| crystal | symmetry | case | experiment | method | magnetization M [Bohr magnetons per atom] |
|---|---|---|---|---|---|
| GaAl₃Hg₄Co₄Rh₄ | No. 215 | P = 3 GPa | - | r2SCAN meta-GGA | 0.33 |
| Ni₅Co | No. 123 | - | - | AM05 | 0.78 |
| LaCo4B | P6/mmm | spins ferromagnetic | LaCo4B (CeCo4B type, P6/mmm): saturation moment per atom 0.533 μB | TASK | 0.66 |
| Ni₂PtMnN | No. 123 | all spins aligned parallel | - | DFT-LDA | 0.65 |